Calculated properties

According to r2SCAN ΔSCF, a Ga atom (neighbours O at 1.84, 1.86, 1.90, 2.06 and 2.23 Å; nearest metal Ga at 2.86 Å) in non-crystalline In–Ga–Zn oxide with [In]:[Ga]:[Zn] = 2:1:1 (defect-free quenched configuration #1) (remark: not checked against measurements; a learned potential made the glass) has a core-level Ga 2p binding-energy shift (relative to its element's mean in the defect-free film) of 0.33 eV.

According to ωB97M-V//ωB97X-D3(BJ), the gas-phase dissociation La(iPrCp) → La + iPrCp (remark: not checked against measurements; a ground state's spin is unsure; spin-contaminated; an atom's spin-orbit lowering may be too small) has a bond dissociation energy at 0 K of 4.03 eV.

According to PBEsol (partly with r2SCAN force constants) + T-matrix and Boltzmann transport, In-site Sb (SbIn) in zincblende indium(III) arsenide (q = +2, defect density 1×10²⁰ cm⁻³, without phonon-carrier scattering) (remark: the same calculation in r2SCAN missed its lab check on dopants that give free carriers; the host's gap nearly or wholly closes in this functional) has a lattice thermal conductivity at 300 K (with only the defect's mass change) of 20.7 W/(m K).

According to harmonic transition-state theory on r2SCAN+rVV10//rev-vdW-DF2, the H-transfer step from adsorbed BH2OH to the Mo(110) surface, BH2OH* → BHOH* + H* (remark: the same calculation in rev-vdW-DF2 missed its lab check on barriers) has a log10 of the forward rate constant in s⁻¹ (200 °C) of 10.6, a log10 of the forward rate constant in s⁻¹ (300 °C) of 11.1, a log10 of the forward rate constant in s⁻¹ (400 °C) of 11.5, a log10 of the backward rate constant in s⁻¹ (300 °C, per site at unit coverages) of 8.5 and a log10 of the reaction probability per collision from the gas (300 °C) of 0.0.

At the r2SCAN level, the boundary in a bicrystal of WC-type MoP twinned on (42-63) shows a shortest Mo-Mo distance of 2.76 Å, a shortest Mo-P distance of 2.34 Å and a shortest P-P distance of 2.22 Å.

At the DD-PBE0 level, an interstitial O2 molecule in amorphous InGaZnO4 of low density (5.53 g/cm³) (mean over sites beside voids, Fermi level at the conduction band minimum, against O2 gas) (remark: a learned potential made the glass; not checked against measurements, and a related check on crystals missed; without dispersion) shows a formation energy (charge 0) of 0.46 eV, a formation energy (charge -1) of -0.44 eV and a formation energy (charge -2) of -1.12 eV.

According to r2SCAN molecular dynamics, the recoil ejection of SiH3 from the surface of bare buckled-dimer Si(100)-p(2×2) + H (13.5 nm⁻²) (SiH3 with 1 Si-Si bond to the surface given 3.858 eV of translational energy straight out along the normal, its Si starting 0.90 Å under the highest atom, single run in a 1.18 nm² cell at 0 K) has a kinetic energy of the SiH3 along the normal (at 10.62 fs) of 3.19 eV, a kinetic energy of the SiH3 along the normal (at 23.44 fs) of 2.12 eV, a kinetic energy of the SiH3 along the normal (at 38.84 fs) of 1.21 eV, a kinetic energy of the SiH3 along the normal (at 63.04 fs) of 0.51 eV and a kinetic energy of the SiH3 along the normal (at 96.04 fs) of 0.26 eV.

At the PBE0-D3(BJ)//ωB97X-D3(BJ) level, the gas-phase ion-pair formation e⁻ + BCl3(NCMe) → BCl2(NCMe)⁺ + Cl⁻ + e⁻ (NCMe: acetonitrile) (remark: not checked against measurements) shows a thermochemical threshold energy at 0 K of 6.46 eV.